Simulation summary

DFT-r2SCAN gives Zr6AlSb2 (P-62m) a DOS at the Fermi level (SOC included) of 0.30 per eV per atom.
DFT-r2SCAN predicts that CaPt2ZnAl (I-4m2) has a DOS at the Fermi level (SOC included) of 0.34 per eV per atom and a cohesive energy including spin-orbit coupling of 4.39 eV per atom.
DFT-r2SCAN gives Sr2AuAl (P21/m) a DOS at the Fermi level (SOC included) of 0.66 per eV per atom.
r²SCAN+rVV10 gives Ba4BiSbN (I4mm) a DOS at the Fermi level (SOC included) of 0.39 per eV per atom.